Formula, Symmetry, System, Functional, Remark, Result
titanium silicon carbide, P63/mmc, "Li diffusing by the vacancy mechanism, on the Si sublattice, in a pair with one Si vacancy", optB86b-vdW on r²SCAN geometries, the same calculation in r2SCAN missed its lab check; diffusion in real samples may be far faster, "activation energy of diffusion with equilibrium vacancies, referenced to bulk Si 3.19 eV"
dimolybdenum nitride, I41/amd, "suspended (101)-oriented film, 1.12 nm in thickness,, 18-layer slab, Mo-terminated on both sides, surface layer 0.94 Å above the next Mo/N layer before relaxation", r²SCAN, not checked against measurements, excess energy with respect to bulk at 0 K 0.380 eV atom⁻¹; surface excess energy based on nominal area at 0 K 2.86 J/m^2
pristine C54 TiSi2(001), -, "C atom (bonded to 3 H and Si; one of 3 alike) of intact adsorbed SiMe3(OMe), adsorbed at an areal density of 0.64/nm²", r²SCAN+rVV10, "the thin slab distorts; the surface is metastable, as it has a lower form; at best metastable, as a reacted form is lower; a bond of the surface opens", C-H bond length (min) 1.09 Å; longest C–H bond 1.10 Å; length of the C–Si bond 1.86 Å; z − z(top heavy atom of the adsorbate-free surface) 3.2 Å
"initially bare Mo(110), then modified (added H: 21.5 per nm²)", -, "recoil ejection of H from the surface, kick along the outward normal to the H atom, which has 2 H-Mo bonds to the surface and is outermost, 0.84 nm² cell at 0 K", RPBE on r²SCAN geometries, the same calculation in r2SCAN missed its lab check on differences between elements' cohesive energies, "unrelaxed binding energy of H (cost of removal as a neutral atom, all atoms fixed) 2.42 eV"
"tetragonal P42/nmc HfO2 with Y and W substituting 6.25% and 3.12% of the cations, respectively", -, "0 GPa, Hf29Y2WO64 quasirandom supercell, single configuration", LDA, not checked against measurements; the tetragonal cell has distorted in this method, smallest pseudocubic lattice constant 5.044 Å; length of the middle pseudocubic axis 5.063 Å; longest edge of the pseudocubic cell 5.068 Å
reaction Al(dmap)* → Al* + dmap* on Al-terminated Ni2Al3(10-11), -, dmap: 1-dimethylamino-2-propoxide, optB88-vdW//rev-vdW-DF2, the same calculation in rev-vdW-DF2 missed its lab check; DFT didn't follow the whole path, activation energy from the adsorbed reactant 0.70 eV
copper, Fm-3m, "antimony as a solute on the (111) face, unreconstructed vicinal (557), step type: A (close-packed, square microfacet), terrace width: 12.4 Å, coverage: 1 Sb/7.6 Å of step", RPBE on rescaled PBEsol geometries, the same calculation in r2SCAN+rVV10 missed its lab check, "step binding energy (most stable step site vs. most stable terrace site, positive if the step is favored) 0.37 eV; change in step line energy upon Sb segregation from the terrace to the step edge -47 meV/Å; log₁₀(θ_step/θ_terrace) for the most favorable step and terrace sites in the dilute Boltzmann limit at 25 °C 6.2; log₁₀(θ_step/θ_terrace) for the most favorable step and terrace sites in the dilute Boltzmann limit at 200 °C 3.9; log₁₀(θ_step/θ_terrace) for the most favorable step and terrace sites in the dilute Boltzmann limit at 400 °C 2.8"
bare zinc-blende ZnS(110), -, "recoil ejection of Zn from the surface, Zn recoil perpendicular to and away from the surface, site 0.56 Å below the outermost atom, 3 Zn–S surface bonds, cell area 1.22 nm², 0 K", r²SCAN+rVV10 on r²SCAN geometries, not checked against measurements, "unrelaxed binding energy of Zn (cost of removal as a neutral atom, all atoms fixed) 5.55 eV"
the aqueous oxidation of the Si-Si bond of SiH2F-SiH3 (a cluster model of silicon) by H2O2 with F⁻, -, "3 further explicit waters, etchant at 1 mol/L, its parts already together, multistep oxidation", ωB97M-V/SMD//B3LYP-D4, this method missed its lab check, "gas-phase electronic energy term in the Gibbs free energy barrier ΔG‡ at 25 °C 73.2 kJ mol⁻¹; ΔΔG‡_solv (continuum model, 25 °C) 3.7 kJ mol⁻¹; zero-point component ΔE_ZPE of the Gibbs activation energy at 25 °C -13.4 kJ mol⁻¹; thermal enthalpy correction to ΔG‡ (excluding ZPE) at 25 °C -0.7 kJ mol⁻¹; ΔG‡ − ΔH‡ at 25 °C (entropic term, −TΔS‡) -2.7 kJ mol⁻¹"
bare (0001) face of beta-Si3N4, -, "surface Si atom (bonded to 4 N; 0.6 Å below the adsorbate-free surface's top heavy atom) beside reacted MoF6 (split into F3Mo (on N) and 3 × F (on Si)), adsorbed at an areal density of 0.67/nm²", r²SCAN on r²SCAN+rVV10 geometries, "the surface is metastable, as it has a lower form; other products may be lower", Bader charge on Si in the ground state 2.94 e; Bader charge of Si with the core hole (hole charge included) 2.59 e
Al(N(CH3)2)3(ads) → Al(N(CH3)2)2(ads) + N(CH3)2(ads) on NiAl(110) (Al/Ni termination) precovered with 8.5 CO per nm², -, 1.64 nm² of surface per periodic cell, harmonic transition-state theory on rev-vdW-DF2, "this method missed its lab check on clean surfaces' barriers; the surface itself rearranges; any barrier to entering the layer is left out; may be too fast, as any rise to the separated fragments isn't counted", "log10 of the reactive sticking coefficient at 300 °C, neglecting site blocking by the layer -9.4"
bixbyite indium oxide, Ia-3, "Mo substituting for In adjacent to Si substituting for In (Mo(In)–Si(In)), charge +2, spin 1, on the In site with 6 O at a mean 2.19 Å and the In site with 6 O at a mean 2.19 Å, about C1 symmetry, nucleus: In with 6 O at 2.13 to 2.29 Å, 3.34 Å from the atom with the most spin", r²SCAN on HSE06 geometries, the isotropic part lacks core polarization, isotropic hyperfine coupling constant a_iso for ¹¹⁵In 164 MHz; axial hyperfine parameter b for indium-115 (with A∥ = a + 2b) 2.30 MHz
"the aqueous cleavage of the Si-O bond of Si-OH at a corner of the cube Si8O12, whose other corners bear H (a cluster model of SiO2) by H3PO4", -, "3 further explicit waters, etchant at 1 mol/L, associative path", r²SCAN-D4/SMD//B3LYP-D4, this method missed its lab check; a structure keeps a stray imaginary mode; the vibrations don't confirm a saddle, free energy of the second transition state (3 hydrogen transfers) with respect to the isolated reactants at 25 °C 69.6 kJ mol⁻¹
"thermal ALD of Ru on Ru(0001) from Ru(hfac)2(CO)2, then O3, then H2", -, "doses: 10 Pa for 2 s then 100 Pa for 10 s then 100 Pa for 10 s, with 5 s purges, hfac: hexafluoroacetylacetonate", a mean-field microkinetic model on RPBE//rev-vdW-DF2 (worse than guessing on published processes), "this model missed its lab check; the model has no sink for the precursor's carbon, so any that stays limits growth; etching; that may be false, as this functional puts deposition too far uphill; etching may be this functional's error", net growth per cycle (GPC) of Ru at 400 °C -1.1 atoms/nm²
a Si dangling bond (backed by three O) with added S near the interface of SiO2 on Si0.75Ge0.25(110) strained to Si, -, 4.3 Å into the amorphous SiO2 from interface 2, TASK, one site in one model; one charge is only metastable; a lower structure may be missing; the same calculation in HSE06 missed its lab check, thermodynamic charge transition level ε(0/-1) referenced to the Si0.75Ge0.25 valence band maximum -0.13 eV
tetragonal BaTiO3, P4mm, Ce on Ba's site, HSE, the perfect host is probably unstable at 0 K; not checked against measurements, "zero-phonon line for electron capture in charge state +2 1.78 eV; lattice reorganization energy λ (e⁻ capture, initial q = +2) 1.38 eV; average vibrational quantum for electron capture by a centre of charge +2 63 meV; lower bound on the Huang–Rhys factor S for electron capture in charge state +2 21.9; classical ΔEb for nonradiative electron capture at charge +2 0.03 eV"
titanium, P63/mmc, "suspended (0001)-oriented film, 1.16 nm in thickness,, 5-atomic-layer-thick film", PBEsol on rescaled r²SCAN geometries, functionals differ widely on its moments, density of states at the Fermi level 1.34 states/(eV atom)
a-InGaZnO (In:Ga:Zn = 4:1:1), -, "O atom (bonded to 1 In, 1 Ga and 2 Zn; 3.02 Å from the defect) at an O vacancy holding one H (charge +1; as H on metal; the missing O was bonded to 2 In, 1 Ga and 1 Zn; nearest metals Ga at 1.6 Å, Zn at 2.1 Å, In at 2.4 Å, In at 2.5 Å and Ga at 3.2 Å)", r²SCAN, such values missed their lab check; a learned potential made the glass, ¹⁷O C_Q 3.26 MHz; quadrupolar asymmetry parameter ηQ 0.74
Al(CH3CH(CH2)CH3)2(iPr-amd) adsorbed on Al/Cu-terminated θ-CuAl2(101), -, "iPr-amd: N,N'-diisopropylacetamidinate", rev-vdW-DF2, this method missed its lab check on binding energies, "ΔG_ads (harmonic approximation, 200 °C, 10 Pa) 0.49 eV; ΔG_ads (harmonic approximation, 300 °C, 10 Pa) 0.83 eV; ΔG_ads (harmonic approximation, 400 °C, 10 Pa) 1.16 eV"
a-InGaZnO (In:Ga:Zn = 10:1:1), -, "O atom (bonded to 3 In; 3.73 Å from the defect) at interstitial H (charge -1; as a hydroxyl; nearest metals In at 2.3 Å, Zn at 2.4 Å, In at 2.5 Å, In at 2.7 Å and In at 2.9 Å)", LAK on r²SCAN geometries, "such values missed their lab check; a learned potential made the glass; it may ionize in a larger cell; metals trap two of the electrons, and in HSE06 such forms are almost never as stable as charge +1; includes a lasting rearrangement of the glass", ¹⁷O C_Q 4.71 MHz
the aqueous reaction SiF3(NHSiF3) + H3PO4 → SiF3(NH2) + SiF3(OP(O)(OH)2), -, "undissociated molecules at 1 mol/L in pure water, no explicit solvent", DLPNO-CCSD(T)/CBS//B3LYP-D4 plus ωB97M-V/SMD solvation, checked against only a few measurements, Gibbs free energy change for the reaction at 25 °C -28.9 kJ mol⁻¹
Si-O bond-breaking step in wet etching of Hf silicate by aqueous H3PO4 (cluster model SiF3-OHf(OH)3), -, "3 additional explicit water molecules, 1 M etchant, associative mechanism", ωB97M-V/C-PCM//B3LYP-D4, "this method missed its lab check; includes the metal's uptake of water; the metal may hold too few waters; forms with a further bridge, which can be much lower, were left out", G(product complex) − G(separated reactants) at 25 °C -36.3 kJ mol⁻¹
the reaction AlCpI* → AlI* + (Cp)* on Al/Cu-terminated η2-CuAl(001) (axes b < c < a), -, -, harmonic transition-state theory on r²SCAN+rVV10//rev-vdW-DF2, the same calculation in rev-vdW-DF2 missed its lab check on barriers; the saddle has no imaginary mode on a rigid slab, "log10 of the reverse rate constant in s⁻¹ at 300 °C, per site at unit coverages 6.1"
perovskite BaZrO3 supercell of 8 formula units with 1 Zr replaced by Y and another 1 by Ta, -, "lowest-energy config. found, stress = 0, SG P4/m, pseudocubic a ≤ b ≤ c", GGA-PBEsol, the same calculation in r2SCAN+rVV10 missed its lab check; its force constants are noisier than usual, soft-mode frequency ωs in the a direction 86 cm-1; soft TO mode frequency for E ∥ b 86 cm-1; soft phonon frequency for polarization along c 109 cm-1; ratio of the soft-mode dielectric strength to the ionic permittivity along a 0.43; soft-mode fraction of the ionic dielectric constant along b 0.43; c-axis soft-mode contribution normalized to the c-axis ionic dielectric constant 0.16